Calculated properties

amorphous Ga-Zn-O with Ga:Zn = 1:2, O atom (bonded to 1 Ga and 3 Zn; 2.88 Å from the defect) at an O vacancy holding one H (charge +1; as H on metal; the missing O was bonded to 2 Ga and 1 Zn; nearest metals Zn at 1.9 Å, Ga at 2.0 Å, Ga at 2.4 Å, Zn at 3.2 Å and Ga at 3.3 Å) / LAK on r2SCAN geometries (remark: such values missed their lab check; a learned potential made the glass) / ¹⁷O QCC (C_Q) -2.55 MHz
abstraction Ga(CH₃)₃(g) + F(g) → Ga(CH₂)(CH₃)₂(g) + HF(g) / transition-state theory with Eckart tunneling on CCSD(T)//ωB97X-D3(BJ) (remark: this method's rates of abstraction were about tenfold off measurements; in ωB97M-V at 300 °C it's limited by collisions, so only an upper bound; overstated, as the saddle lies below the reactants; the pair may be trapped as a complex; its basis overbinds saddles with such heavy atoms, so the barrier is probably too low) / log₁₀ of the rate coefficient in cm³ molecule⁻¹ s⁻¹ at 100 °C in the high-pressure limit -9.3 / log₁₀ of the rate coefficient in cm³ molecule⁻¹ s⁻¹ at 200 °C in the high-pressure limit -9.2 / log₁₀ of the rate coefficient in cm³ molecule⁻¹ s⁻¹ at 300 °C in the high-pressure limit -9.2 / log₁₀ of the rate coefficient in cm³ molecule⁻¹ s⁻¹ at 400 °C in the high-pressure limit -9.1
fluorinated anatase TiO2(001), with 4.7 terminal F per nm², after replacing 2.3 O per nm² by 2 F each, reaction O(surface) + 2 HF(g) → 2 F(surface) + H2O(g), 1.28 nm² cell / r2SCAN+rVV10 (remark: not checked against measurements; a rebuilt layer, which a real surface needn't reach) / mean ΔE_rxn from zero up to this coverage -1.54 eV / average reaction energy from 1.6 per nm² to this coverage -1.53 eV
the reaction MoBr* + H* → Mo* + HBr* on Si-terminated hexagonal MoSi2(10-11) / optB88-vdW//rev-vdW-DF2 (remark: this method puts whole depositions too far uphill) / reaction energy E_rxn, non-interacting separate adsorbates 2.29 eV
La₂Si₂O₇ in non-crystalline form, reaction Si-O + H2S → Si-SH + H-O of one molecule with one Si-O bond, one reaction site chosen for a low transition state: 1.65 Å bond, attacked Si 4-fold coordinated by O, leaving O linked to 1 Si and 2 La, making angles of 96° and 108° with the bond / PBE0-D3(BJ) on r2SCAN+rVV10 geometries (remark: the same calculation in r2SCAN+rVV10 missed its lab check on reaction energies; a learned potential made the glass; other bonds change too; the search is unsure in glasses with a metal; the molecule falls apart with no barrier; the attacked bond doesn't fully break) / reaction energy relative to the gas-phase molecule and the pristine glass (negative = exothermic) 0.68 eV
a-HfO₂/a-InGaZnO₄ stack, O atom (bonded to 2 Ga at 1.84 to 1.88 Å and 1 In at 2.07 Å; 4.5 Å from the defect's centre; 4.3 Å into the amorphous InGaZnO4 from the other interface) at an O vacancy (charge +2; 6.5 Å into the amorphous InGaZnO4 from the interface) in a stack / PBEsol ΔSCF on HSE06 geometries (remark: atoms' shifts narrowly missed their lab check; one small model of the interface) / O 1s binding energy shift relative to the average inside the defect-free amorphous InGaZnO₄ 0.45 eV / ΔE_init(O 1s) relative to the mean binding energy inside defect-free a-InGaZnO₄ 0.15 eV / O 1s binding energy shift arising from final-state effects, relative to the average line inside the amorphous InGaZnO₄ in the absence of the defect 0.30 eV
Si₃N₄/Al₀.₂₅Ga₀.₇₅N structure with polar interfaces, Ga atom (bonded to 3 N at 1.87 to 2.10 Å and 1 Si at 2.47 Å; 1.8 Å from the defect's centre; 1.1 Å into the Al0.25Ga0.75N from the interface at the N face (000-1) of Al0.25Ga0.75N) at an N vacancy (charge -1; 0.8 Å into the Al0.25Ga0.75N from the interface at the N face (000-1) of Al0.25Ga0.75N) in a stack / DFT-HSE06 (remark: one small model of the interface) / net charge on Ga from ground-state IAO population analysis 0.56 e
RhAl (rhodium aluminide) (Pm3̄m, No. 221), Au diffusion via vacancies, Al-substitutional, in a pair with V_Al, rich limits at Δμi = 0 or zero vacancy formation energy, whichever is reached first, without other compounds / optB86b-vdW on r2SCAN geometries (remark: the same calculation in r2SCAN missed its lab check; diffusion in real samples may be far faster) / activation energy of diffusion with equilibrium vacancies, Rh-rich 2.58 eV / activation energy of diffusion with equilibrium vacancies, Al-rich 4.31 eV
reaction AlH3(N(CH3)3)* → AlH3* + N(CH3)3* on Al-terminated RuAl(100) precovered with 2.5 Me-amd per nm², 1.61 nm² cell, Me-amd: N,N'-dimethylacetamidinate / r2SCAN+rVV10//rev-vdW-DF2 (remark: the same calculation in rev-vdW-DF2 missed its lab check on clean surfaces' barriers; only an estimate, as no saddle converged; the clean surface's cell may differ in width) / ΔETS relative to the clean surface (gas-phase reference for both) 0.31 eV
CrO₂Cl₂ + SiH₂Cl₂ → CrO₂(SiHCl₂)Cl + HCl (silylation, gas phase) / ωB97M-V on a saddle from the learned potential OrbMol-v2 (remark: not checked against measurements; DFT didn't confirm this saddle) / relative electronic energy ΔE of the singlet TS (separated reactants as zero) 135.9 kJ/mol
reaction Co(acac)2(g) + 16/3 O3(g) → Co(s) + 10 CO2(g) + 7 H2(g), acac: acetylacetonate / ωB97M(2) with measured sublimation enthalpies (remark: the same calculation in ωB97M-V missed its lab check) / reaction enthalpy at 298 K -42.09 eV
reaction Cu(hfac)2(g) + 11 H2O2(g) → Cu(s) + 10 CO2(g) + 6 H2O(g) + 12 HF(g), hfac: hexafluoroacetylacetonate / optB88-vdW//rev-vdW-DF2 (remark: this method missed its lab check, putting depositions too far uphill) / reaction energy (electronic) -38.57 eV / Gibbs free energy change at 200 °C for gaseous reactants and products each at 1 bar -50.05 eV / Gibbs free energy change at 300 °C for gaseous reactants and products each at 1 bar -52.28 eV / Gibbs free energy change at 400 °C for gaseous reactants and products each at 1 bar -54.50 eV